Formula; Space group; System; Method; Remark; Electron work function [eV]
tetragonal Fe5V4Nb; No. 123; (1 1 0)-oriented surface, d_slab = 4.0 Å; MS1; doubtful; 4.38
monoclinic Ru2Zr3Si4; No. 12; (0 1 0)-oriented surface, d_slab = 8.0 Å; HSE12; -; 4.30
rhombohedral SnInCu; No. 166; (11-20)-oriented surface, d_slab = 6.7 Å; r2SCAN+SOC; -; 4.34
Ti4BiN2S; P-6m2; (11-20) surface, 8.0 Å film; BEEF-vdW; -; 4.03
trigonal AsTe2; No. 164; (0001)-oriented surface, d_slab = 10.9 Å; HLE17; -; 6.24
GaNi2Zr; -; thin (110)-oriented layer, t ≈ 8 Å, outermost Ga atoms replaced with Al; AM05; -; 3.49
AgCuAl4; P3m1; (11-20) surface, 5.7 Å film; HISS; doubtful: the cells may differ in a second way, such as a distortion that only some of them made, so their differences needn't come from the stated change; 4.34
VHfS2Se2; -; atomically thin sheet; r2SCAN+rVV10; -; 6.00